trigonal SrSiTeO6 (P312, no. 149)
functional: DFT (r2SCAN)
computed Eg^dir: 4.50 eV